First-principles data

When MnAu6Zn [P6/mmm, #191] is calculated with r²SCAN, the net moment is 0.5 μB/atom. We ran r²SCAN on PdPt2Au [Cmmm, #65] and found that its net moment is 0.0 μB/atom. We ran r2SCAN+U on Lu4Cu4Mn3FeSc4O20 [Cm, #8] and found that its net moment is 0.0 μB/atom. When RbSrBi6 [Fm-3m] is calculated with r2SCAN+rVV10, the net moment is 0.0 μB/atom. When CuNbO4 [I4/mcm] is calculated with r²SCAN, the net moment is 0.0 μB/atom. We ran r²SCAN on CuIn3Si2 [P-1] and found that its net moment is 0.0 μB/atom. We ran r²SCAN on Nb4Ge3 [I222, #23] and found that its net moment is 0.0 μB/atom. We ran r²SCAN on NiAuB [Pmmm] and found that its net moment is 0.0 μB/atom. When scheelite-type lutetium orthovanadate is calculated with r²SCAN, the net moment is 0.0 μB/atom. When In7Si [Im-3m, #229] is calculated with r²SCAN, the net moment is 0.0 μB/atom. We ran r²SCAN on Y3SbAs2 [P-3m1, #164] and found that its net moment is 0.0 μB/atom. When Sc8Zr3S13 [P-1] is calculated with r2SCAN+rVV10, the net moment is 0.0 μB/atom. When CaCd2Cl6 [P-31m, #162] is calculated with r²SCAN, the net moment is 0.0 μB/atom. When InNbF8 [P21212, #18] is calculated with r2SCAN+rVV10, the net moment is 0.0 μB/atom. We ran r2SCAN+rVV10 on PdC [P-3] (remark: the magnetic order is undecided) and found that its net moment is 0.2 μB/atom. We ran r²SCAN on cobalt monoboride (CoB) [P-6m2, #187] and found that its net moment is 0.0 μB/atom. We ran r2SCAN+rVV10 on PdSiSe3 [C2/m, #12] and found that its net moment is 0.0 μB/atom. When Gd2Zn2O5 [P2/m, #10] is calculated with r²SCAN (remark: the magnetic order is undecided), the net moment is 0.5 μB/atom. When Laves phase Ti2Ni3Si is calculated with r²SCAN, the net moment is 0.3 μB/atom. We ran r2SCAN+rVV10 on Fe2PdS4 [Cmmm, #65] and found that its net moment is 0.3 μB/atom. We ran r²SCAN on Zn2ZrO4 [Pc, #7] and found that its net moment is 0.0 μB/atom. We ran r²SCAN on ZrTa2Ge3 [Pnma] and found that its net moment is 0.0 μB/atom. We ran r²SCAN on CaRuO5 [P-1, #2] and found that its net moment is 0.0 μB/atom. When chalcopyrite cadmium tin arsenide is calculated with r2SCAN+rVV10, the net moment is 0.0 μB/atom.